## C7H6Bi2 (P21)
MS0 results
remark: doubtful
electron effective mass m*: 3.52 m_0

## KNbO3 (P4mm, No. 99), shear strain of +3.6% between the [110] and [001] directions
WC results
remark: doubtful: the cells may differ in a second way, such as a distortion that only some of them made, so their differences needn't come from the stated change
electron effective mass m*: 0.53 m_0

## LaYAl2O6 (Imm2, No. 44), +0.8% strain applied along the [100] axis
PBEsol results
electron effective mass m*: 0.78 m_0

## C3I3N3 (R-3c, No. 167), at p = 3 GPa
r2SCAN+D3(BJ) results
electron effective mass m*: 0.92 m_0

## PbCO3 (Pmmn, No. 59), at p = 2 GPa
TASK results
electron effective mass m*: 1.45 m_0

## Ba2OTe (P4/nmm), -3% biaxial strain in the (001) plane, other dimensions held
PBEsol results
electron effective mass m*: 0.33 m_0

## Pb2Se3 (C2/c, No. 15), fixed Pb2Te3 cell
PBEsol results
electron effective mass m*: 0.19 m_0

## ordered ZnTe0.5Se0.5 (P-4m2, No. 115)
r2SCAN results
electron effective mass m*: 0.12 m_0

## Li2PbGeSe4 (I-42m, No. 121)
mBEEF results
remark: doubtful: it relaxed to a cell whose proportions differ from the given one's by over 8%
electron effective mass m*: 0.46 m_0

## C5P4 (R3c, No. 161)
HSE06+D3(BJ) results
electron effective mass m*: 1.61 m_0

## WAlO4 (C2/m)
GLLB-SC results
remark: doubtful
electron effective mass m*: 4.29 m_0

## Ca2PbO4 (I4/mmm, No. 139), fixed Ca2ZrO4 cell
r2SCAN results
electron effective mass m*: 0.42 m_0

## Cs2HgSnS4 (C2, No. 5)
PBEsol results
electron effective mass m*: 0.37 m_0

## C8H18As2O4 (C2/m, No. 12), at p = 4 GPa
HSE06+D3 results
electron effective mass m*: 2.44 m_0

## Al8PAs3Sb4 (C2, No. 5), +1.5% strain applied along the [010] axis
optB88-vdW results
electron effective mass m*: 0.34 m_0

## BiAsS3 (R3m, No. 160)
r2SCAN+D3(BJ) results
electron effective mass m*: 0.33 m_0